compound & space group & system & theory & remark & result & expt. \\
\hline
In$_{3}$Ga$_{3}$S$_{2}$Te$_{4}$ & Cm & - & HSE06+D3(BJ) & - & calculated widest gap in the density of states around E$_{F}$ 1.581 eV; calculated occupied-unoccupied gap 1.581 eV & - \\
NiAu2Zn & - & (110) film, about 8 Å thick, with Ag for the outermost Au & rev-vdW-DF2 & - & work function Φ 4.75 eV & - \\
A15 V$_{3}$Sn & - & vanadium-site molybdenum, 1/24 substitution & LDA & - & DOS near E$_{F}$ (about ±0.4 eV) 1.358 states/eV per atom & - \\
Rb$_{2}$LiRhBr$_{6}$ & P$\bar{3}$m1 & (11$\bar{2}$0) face, 10.9 Å slab & r²SCAN+SOC & doubtful: it includes the strain energy of another functional's geometry & E$_{surf}$ 0.17 J/m2 & - \\
VCr & Fd$\bar{3}$m & (111) face, 10.0 Å slab & HSE & - & work function Φ 4.09 eV & - \\
HfNiP & Pnma & neutral antisite nickel on the phosphorus sublattice, 24-atom supercell & GGA-PBEsol & - & DOS near E$_{F}$ (about ±0.4 eV) 0.521 states/eV per atom & - \\
TaAlSi & - & (0001) slab, approximately 11 Å thick, with Ge on the outermost Al sites & r²SCAN & doubtful: the average over energy may be far from the value at the Fermi level itself, and can even change the other way & DOS near E$_{F}$ (about ±0.2 eV) 0.504 states/eV per atom & - \\
LiSeAsS & Cm & (010) surface, 10.6 Å film & GGA-PBEsol & - & E$_{surf}$ 0.23 J/m2 & - \\
Ru$_{2}$Co$_{3}$ & C2/m & (100) face, 3.6 Å slab & mBEEF & - & calculated energy band gap 0.00 eV & - \\
RuPt & R$\bar{3}$m & - & MS-PBEl & - & DOS near E$_{F}$ (about ±0.2 eV) 1.358 states/eV per atom; average electron speed at the Fermi level 4.369 10⁵ m/s & - \\
CoPt2 & I4/mmm & (110) surface, 9.6 Å film & r²SCAN & - & work function Φ 5.22 eV & - \\
InP (indium phosphide) & P4$_{2}$/mnm & (001) face, 14.6 Å slab & WC & doubtful: it includes the strain energy of another functional's geometry & E$_{surf}$ 0.69 J/m2 & InP (F-43m): surface energy 0.86 J/m² ((110) face, fracture surface energy) \\
Zn$_{2}$InSb$_{2}$ & P$\bar{3}$m1 & (10$\bar{1}$1) face, 13.4 Å slab & HSE & doubtful: it includes the strain energy of another functional's geometry & E$_{surf}$ 0.30 J/m2 & - \\
Y$_{4}$AlS$_{3}$ & Cmmm & sulfur-site phosphorus (site 2 of 2), 1/12 substitution & LDA & - & DOS near E$_{F}$ (about ±0.4 eV) 0.366 states/eV per atom & - \\
orthorhombic indium monosulfide & - & indium-site magnesium, 1/16 substitution & GGA-PBEsol & - & substitution energy E$_{sub}$ -0.31 eV & - \\
Tl2Se3 & C2/c & (010) surface, 6.3 Å film & HSE & - & valence band maximum below the vacuum level 4.87 eV & - \\
NaZrS2 & R-3m & (11-20) surface, 3.6 Å film & LDA & - & work function Φ 3.70 eV & - \\
TiPtAl & P63/mmc & Ge substituting for Al, 1 in 12 & HSE & - & DOS near E$_{F}$ (about ±0.4 eV) 0.489 states/eV per atom & - \\
ZrSnPtSe$_{6}$ & Cm & - & r²SCAN+rVV10 & - & volumetric mass density 6.642 g cm⁻³; ⟨d$_{NN}$⟩ 2.592 Å; a-axis lattice constant 18.97 Å; b-axis lattice constant 3.782 Å; lattice parameter c 6.126 Å; angle between the a and c axes of the conventional cell 90.57 degrees & - \\
Ca$_{4}$LaSe$_{5}$ & - & (001) slab, approx. thickness: 15 Å, orientation: {100} (parent cubic basis), substitution: Sr for outermost Ca & GGA-PBEsol & - & ⟨d$_{NN}$⟩ 2.952 Å; geometric thickness (center to center of the outermost atoms) 12.06 Å; separation between a replacement atom and the closest atom in the rest of the thin film 2.952 Å & - \\
Pb$_{8}$S$_{5}$Se$_{3}$ & P$\bar{1}$ & neutral sulfur-site vacancy (site 2 of 3), 32-atom supercell & r²SCAN & - & mean outward relaxation of the nearest neighbours around the defect -0.064 Å; largest atomic shift in the host crystal 0.102 Å & - \\
MoSi2-type Ti2Pd & I4/mmm & - & SCAN+rVV10 & - & DOS near E$_{F}$ (about ±0.4 eV) 0.685 states/eV per atom & - \\
Zr3Mn3Ge2Si & - & (10-10) film, about 11 Å thick (on the ordered crystal's own axes), with Ga for the outermost Ge & HSE & - & net magnetic moment μ 0.98 μB per atom & - \\
(100) tetragonal Co$_2$ErSi$_2$ surface & #139 & 3.8 Å film & GGA-PBEsol & - & calculated energy band gap 0.00 eV & - \\